Calculations on orthorhombic BaLaAuTe2S (Cmcm) with r2SCAN+rVV10 yield a S quadrupolar coupling magnitude of 14.0 MHz and a highest NQR transition frequency for S of 7.68 MHz.
Calculations on rhombohedral Sc6CrO12 (R-3) with r²SCAN yield a Cr quadrupolar coupling magnitude of 4.26 MHz and a highest NQR transition frequency for Cr of 2.13 MHz.
Calculations on orthorhombic PdPt2Bi (Imma) with r²SCAN yield a Bi quadrupolar coupling magnitude of 133 MHz and a highest NQR transition frequency for Bi of 20.4 MHz.
Calculations on monoclinic NaTl2AsO4 (P2_1/m) with r²SCAN yield an As quadrupolar coupling magnitude of 9.72 MHz and a highest NQR transition frequency for As of 4.94 MHz.
With r²SCAN, we obtain for orthorhombic ScMgAl2 (Cmcm) a Mg quadrupolar coupling magnitude of 1.98 MHz, a highest NQR transition frequency for Mg of 0.538 MHz, an electric field gradient (EFG) V_zz at aluminum nuclei of -1.14 ×10²¹ V/m², a η of the EFG at Al of 0.54, an Al quadrupolar coupling magnitude of 4.03 MHz and a highest NQR transition frequency for Al of 1.15 MHz.
Calculations on monoclinic CsUBS4 (P2_1/m) with r²SCAN yield a B quadrupolar coupling magnitude of 0.228 MHz and a highest NQR transition frequency for B of 0.114 MHz.
Calculations on monoclinic Sr2Ca2Ni3C5 (C2/m) with r²SCAN yield a Ca quadrupolar coupling magnitude of 3.78 MHz and a highest NQR transition frequency for Ca of 0.782 MHz.
Calculations on Rb2(AsF6)F2 (C2/m) with r²SCAN yield an As quadrupolar coupling magnitude of 17.0 MHz and a highest NQR transition frequency for As of 8.52 MHz.
Calculations on orthorhombic Cs2SrBr3Cl (Immm) with r2SCAN+rVV10 yield a Sr quadrupolar coupling magnitude of 12.9 MHz, a highest NQR transition frequency for Sr of 2.11 MHz, an electric field gradient (EFG) V_zz at chlorine nuclei of -1.35 ×10²¹ V/m², a η of the EFG at Cl of 0.68, a Cl quadrupolar coupling magnitude of 2.66 MHz and a highest NQR transition frequency for Cl of 1.43 MHz.
Calculations on rhombohedral AuBi2As (R-3m) with r2SCAN+rVV10 yield an As quadrupolar coupling magnitude of 4.10 MHz and a highest NQR transition frequency for As of 2.05 MHz.
With r²SCAN, we obtain for Sr2CaPd6PtB2 (R-3m) a Ca quadrupolar coupling magnitude of 3.87 MHz, a highest NQR transition frequency for Ca of 0.829 MHz, an electric field gradient (EFG) V_zz at palladium nuclei of -9.31 ×10²¹ V/m², a η of the EFG at Pd of 0.72, a Pd quadrupolar coupling magnitude of 149 MHz and a highest NQR transition frequency for Pd of 41.2 MHz.
Calculations on trigonal CsRbAlF6 (P3m1) with r²SCAN yield a Rb quadrupolar coupling magnitude of 4.57 MHz, a highest NQR transition frequency for Rb of 2.28 MHz, an electric field gradient (EFG) V_zz at aluminum nuclei of 0.24 ×10²¹ V/m², a η of the EFG at Al of 0.00, an Al quadrupolar coupling magnitude of 0.841 MHz and a highest NQR transition frequency for Al of 0.252 MHz.
With r²SCAN, we obtain for monoclinic Li2Ba2CeS5 (C2/m) a Ba quadrupolar coupling magnitude of 43.3 MHz, a highest NQR transition frequency for Ba of 22.5 MHz, an electric field gradient (EFG) V_zz at cerium nuclei of 10.7 ×10²¹ V/m² and a η of the EFG at Ce of 0.92.
Calculations on orthorhombic NaEuTiNbO6F (Imma) with r²SCAN yield a Ti quadrupolar coupling magnitude of 25.4 MHz, a highest NQR transition frequency for Ti of 5.33 MHz, an electric field gradient (EFG) V_zz at niobium nuclei of 4.92 ×10²¹ V/m², a η of the EFG at Nb of 0.86, a Nb quadrupolar coupling magnitude of 38.1 MHz and a highest NQR transition frequency for Nb of 5.95 MHz.
Calculations on rhombohedral Cs3Pu3SbSe8 (R-3m) with r2SCAN+rVV10 yield a Sb quadrupolar coupling magnitude of 51.0 MHz and a highest NQR transition frequency for Sb of 15.3 MHz.
With r2SCAN+rVV10, we obtain for monoclinic CsKGeSe2S (C2/m) a K quadrupolar coupling magnitude of 0.996 MHz, a highest NQR transition frequency for K of 0.516 MHz, an electric field gradient (EFG) V_zz at germanium nuclei of -7.99 ×10²¹ V/m², a η of the EFG at Ge of 0.84, a Ge quadrupolar coupling magnitude of 37.9 MHz and a highest NQR transition frequency for Ge of 5.94 MHz.
Calculations on tetragonal Ag2Sn2Bi (P4/mbm) with r²SCAN yield a Bi quadrupolar coupling magnitude of 37.5 MHz and a highest NQR transition frequency for Bi of 6.26 MHz.
Calculations on orthorhombic CaHf2TeO8 (Cmmm) with r²SCAN yield a Hf quadrupolar coupling magnitude of 1433 MHz, a highest NQR transition frequency for Hf of 305 MHz, an electric field gradient (EFG) V_zz at tellurium nuclei of 6.47 ×10²¹ V/m² and a η of the EFG at Te of 0.46.
With r²SCAN, we obtain for hexagonal InAlO3 (P6_3/mmc) an Al quadrupolar coupling magnitude of 6.81 MHz and a highest NQR transition frequency for Al of 2.04 MHz.
With r²SCAN, we obtain for orthorhombic Ba4AlNbO8 (Cmmm) a Nb quadrupolar coupling magnitude of 7.99 MHz and a highest NQR transition frequency for Nb of 1.33 MHz.
Calculations on tetragonal CaRuRhGe2 (I-4m2) with r²SCAN yield a Ge quadrupolar coupling magnitude of 31.6 MHz and a highest NQR transition frequency for Ge of 5.07 MHz.
With r2SCAN+rVV10, we obtain for tetragonal YSnBi2 (P4/mmm) a Bi quadrupolar coupling magnitude of 412 MHz and a highest NQR transition frequency for Bi of 68.6 MHz.
Calculations on monoclinic C13H23ClO (P2_1) with r2SCAN+rVV10 yield a Cl quadrupolar coupling magnitude of 62.1 MHz and a highest NQR transition frequency for Cl of 31.0 MHz.
With r²SCAN, we obtain for La2Ir4CuP3 (P-4m2) a Cu quadrupolar coupling magnitude of 2.62 MHz and a highest NQR transition frequency for Cu of 1.31 MHz.